First-principles data

DFT (r2SCAN) run on Co9 Nb2 W1 (P4/mmm, tetragonal) finished: unscreened Drude ħω_p = 3.65 eV, lowest principal unscreened plasma frequency = 3.37 eV, energy of the lowest-lying plasmon = 10.23 eV, percentage of solar radiation absorbed by an opaque slab = 36 %, T_vis of a 10 nm film = 7 %, width of the hyperbolic region = 0.00 eV
DFT (r2SCAN) run on Ag2 Ba1 Mg3 (C2/m, monoclinic) finished: worst-axis ρ0λ = 37.9 ×10⁻¹⁶ Ω m²
DFT (r2SCAN) run on LaLuS3 (Cmcm) finished: La-site Vzz = -5.85 ×10²¹ V/m², EFG asymmetry (La) = 0.60, magnitude of the La quadrupole coupling constant = 29.1 MHz, highest La NQR frequency = 6.01 MHz, Lu-site Vzz = -8.57 ×10²¹ V/m², EFG asymmetry (Lu) = 0.51
DFT (r2SCAN) run on Ge2 Pt1 Ti2 (C2/m, monoclinic) finished: interband ε2 at 0.5 eV = 62, interband ε2 at 0.75 eV = 47, interband ε2 at 1 eV = 36, interband ε2 at 1.25 eV = 30, interband ε2 at 1.5 eV = 27, interband ε2 at 2 eV = 21
DFT (r2SCAN) run on Ga2 Mn1 Ni3 (P4/mmm, tetragonal) finished: average volume per atom = 12.1 Å^3/atom
DFT (r2SCAN) run on Co1 Se1 Y2 (Cmcm, orthorhombic) finished: plasma frequency = 2.12 eV, rms Fermi velocity ⟨v_F²⟩^(1/2) = 3.17 ×10⁵ m/s, product of electrical resistivity ρ and carrier mean free path λ = 39.0 ×10⁻¹⁶ Ω m², lowest plasma frequency ωp = 1.02 eV, maximum plasma frequency = 2.87 eV, resistivity–mean free path product along the best axis = 23.2 ×10⁻¹⁶ Ω m²
DFT (r2SCAN) run on Gd3 Hg1 In2 Mg3 (P-62m, hexagonal) finished: density of states at the Fermi energy = 0.41 per eV per atom
DFT (r2SCAN) run on Cr4 N1 (I4_1md, tetragonal) finished: max. atomic-sphere spin moment ms = 2.58 Bohr magnetons, mean spin splitting ⟨ΔEs⟩ of the filled bands (topmost 1 eV) = 0.165 eV, mean spin splitting ⟨ΔEs⟩ of the empty bands (lowest 1 eV) = 0.21 eV, max. current spin polarization P_max = 61 %, altermagnetic stabilisation energy, min E_other − min EAM = 104 meV per magnetic atom
DFT (r2SCAN) run on Sn8Bi (I4/mmm) finished: Sn 5s contribution to N(EF) in states per eV per Sn atom = 0.076, Sn 5p contribution to N(EF) in states per eV per Sn atom = 0.39, Bi 6s contribution to N(EF) in states per eV per Bi atom = 0.035, Bi 6p contribution to N(EF) in states per eV per Bi atom = 0.54
DFT (r2SCAN) run on Mg5 Ni2 Sr1 (Immm, orthorhombic) finished: Sr-site Vzz = 5.55 ×10²¹ V/m², EFG asymmetry (Sr) = 0.09, magnitude of the Sr quadrupole coupling constant = 40.9 MHz, highest Sr NQR frequency = 6.81 MHz, Ni-site Vzz = 0.44 ×10²¹ V/m², EFG asymmetry (Ni) = 0.31
r²SCAN+rVV10 run on Bi1 Te5 Y6 (C2/m, monoclinic) finished: small-sphere absorption in water over the 400–700 nm range = 16 μm²/μm³, small-sphere absorption in water over the 700–1350 nm range = 24 μm²/μm³
DFT (r2SCAN) run on Ag1 F6 Li1 Pd1 (P-31c, trigonal) finished: in-plane electron effective mass m*ab = 9.1 m_e, electron mass parallel to the c-axis = 2.7 m_e
DFT (r2SCAN) run on FeGaCm3S7 (P6_3, hexagonal) finished: mean Fe Bader volume = 10.6 Å^3, mean Ga Bader volume = 11.6 Å^3, mean atomic basin volume of curium from Bader analysis = 19.2 Å^3, mean S Bader volume = 25.2 Å^3
DFT (r2SCAN) run on Ge3 Nb1 O9 Rb1 (P-6c2, hexagonal) finished: pressure derivative of the band gap = 46.5 meV/GPa, calculated volumetric deformation potential of the energy gap = -3.14 eV, calculated hydrostatic deformation potential of the lowest direct gap (dE/d ln V) = -3.86 eV, inverse volume compressibility = 67.5 GPa
r²SCAN+U run on Cs2SrPu3O12 (P-1) finished: mean Cs Bader volume = 35.3 Å^3, mean Sr Bader volume = 17.2 Å^3, mean Pu Bader volume = 13.6 Å^3, mean O Bader volume = 15.3 Å^3
DFT (r2SCAN) run on Rb2TeO3 (rubidium tellurite) (C2/m, monoclinic) finished: mean Rb Bader volume = 27.2 Å^3, mean Te Bader volume = 26.3 Å^3, mean O Bader volume = 19.9 Å^3